Computed values

| compound | space group | case | functional | result |
|---|---|---|---|---|
| rhombohedral SnGeSSe | #160 | (0001) plane strained biaxially by +1.5% | PET-OMAD-S (machine-learned potential) | total energy per atom referenced to zero strain 2.457 meV/atom; mean in-plane stress (negative in compression) 1.018 GPa |
| AgAu2TeSe3I | Cm | +3% uniaxial strain along [001] | PBEsol | total energy per atom referenced to zero strain 0.448 meV/atom; uniaxial stress (+ tensile, − compressive) 0.204 GPa |
| MgCdGe2As4 | I-4 | +1% uniaxial strain along [100] | PET-OMat-S (machine-learned potential) | total energy per atom referenced to zero strain 0.452 meV/atom; uniaxial stress (+ tensile, − compressive) 0.536 GPa |
| tetragonal GaAg2BO4 | #82 | +1.5% biaxial strain in (001), no Poisson relaxation | PBEsol | total energy per atom referenced to zero strain 5.095 meV/atom; mean in-plane stress (negative in compression) 4.712 GPa |
| KMg4SbBi2 | P4/mmm | +1.6% uniaxial strain along [001] | WC | total energy per atom referenced to zero strain 0.875 meV/atom; uniaxial stress (+ tensile, − compressive) 0.551 GPa |
| cubic aluminum nitride | #216 | (001) plane strained biaxially by -1% | r2SCAN | total energy per atom referenced to zero strain 2.138 meV/atom; mean in-plane stress (negative in compression) -3.149 GPa |
| tetragonal GeSi3 | #115 | +2.4% axial strain in the [100] direction | PBEsol | total energy per atom referenced to zero strain 5.404 meV/atom; uniaxial stress (+ tensile, − compressive) 3.462 GPa |
| monoclinic Al2CaSrSi2O8F2 | #5 | (010) plane strained biaxially by -0.75% | r2SCAN | total energy per atom referenced to zero strain 1.098 meV/atom; mean in-plane stress (negative in compression) -2.140 GPa |
| tetragonal MgLi2GeTe4 | #82 | +2% biaxial strain in (001), no Poisson relaxation | PBEsol | total energy per atom referenced to zero strain 3.984 meV/atom; mean in-plane stress (negative in compression) 0.995 GPa |
| rhombohedral lithium niobate | #161 | +2.4% axial strain in the [0001] direction | PBEsol | total energy per atom referenced to zero strain 3.660 meV/atom; uniaxial stress (+ tensile, − compressive) 4.662 GPa |
| monoclinic Ni10PtFe | #12 | -2.4% axial strain in the [010] direction | EAM (force field) | total energy per atom referenced to zero strain 2.071 meV/atom; uniaxial stress (+ tensile, − compressive) -2.366 GPa |
| trigonal Ga9NAs8 | #157 | (10-10) plane strained biaxially by +0.8% | GFN1-xTB (tight binding) | total energy per atom referenced to zero strain 1.027 meV/atom; mean in-plane stress (negative in compression) 0.915 GPa |